Calculated properties

Task: estimate the transition-state theory on rev-vdW-DF2//r2SCAN+rVV10 result for the reaction HfCpCl3 → Hf(C5H5)Cl2* + Cl* (with one of the surface's OH pulled off it and onto the Hf in the product's settled form; HfCpCl3 = trichloro(cyclopentadienyl)hafnium) on a-Al$_2$O$_3$ (7.2 OH/nm²) (1.11 nm² cell, gas at 10 Pa) (remark: this method missed its lab check on sticking probabilities; includes a surface proton's move; one patch of a glass that a learned potential made; other bonds change too; the saddle may be that of another motion; the slab has a lower form).
Answer: log10(k/s⁻¹) from the adsorbed state at 250 °C 2.9

Q: What does transition-state theory on rev-vdW-DF2//r2SCAN+rVV10 give for the reaction [C4H4S]* + Ru(tmm)(CO)3 → [C4H4S]Ru(tmm)(CO)2* + CO (Ru(tmm)(CO)3 = tricarbonyl(trimethylenemethane)ruthenium) at a full inhibitor layer of thiophene (bound by thiophene → C4H4S*; 2.5 per nm²), less one molecule per cell, on clean ruthenium (0001) surface (1.57 nm² cell, gas at 10 Pa) (remark: not checked against measurements; from a constrained structure, not a true saddle; the top may be a constrained point on the way into the layer; with estimated vibrations)?
A: The log10(k/s⁻¹) from the adsorbed state at 250 °C is 7.4.

Q: What does transition-state theory on optB88-vdW//r2SCAN+rVV10 give for the reaction O-H* + MoCl5 → O-MoCl4* + HCl at a full inhibitor layer of butylphosphonic acid (bound by BuPO3H2 + OH* → PC4H10O3* + H2O; 3.4 per nm²), less one molecule per cell, on amorphous SiO2 with 4.1 OH per nm² (1.45 nm² cell, gas at 10 Pa) (remark: not checked against measurements; from a constrained structure, not a true saddle; one patch of a glass that a learned potential made; the slab has a lower form; with estimated vibrations)?
A: The log10(k/s⁻¹) from the adsorbed state at 400 °C is -1.4.

Task: estimate the transition-state theory on rev-vdW-DF2//r2SCAN+rVV10 result for the reaction Mo(NtBu)2(NMe2)2 → Mo(NtBu)2(NMe2)* + NMe2* (Mo(NtBu)2(NMe2)2 = bis(tert-butylimido)bis(dimethylamido)molybdenum) at a full inhibitor layer of pyridine (bound by pyridine → C5H4N* + ½ H2; 4.7 per nm²) on clean tungsten (110) surface (1.48 nm² cell, gas at 10 Pa) (remark: not checked against measurements; a structure isn't fully relaxed; from a constrained structure, not a true saddle; with estimated vibrations).
Answer: log10(k/s⁻¹) from the adsorbed state at 250 °C -60.5